Computed values

When the reaction Si(nBu)(OH)3 → C4H11O3Si* + H* (by O-H scission; Si(nBu)(OH)3 = butyltrihydroxysilane) on a-Al2O3 (7.2 OH/nm²) (surface cell area 1.11 nm²) is calculated with r2SCAN+rVV10 (remark: crowded by its periodic images; one patch of a glass that a learned potential made; the slab has a lower form), the Bader charge of the reacting Al atom at the transition state is 2.60 e and the Bader charge of the reacting H atom at the transition state is 0.64 e.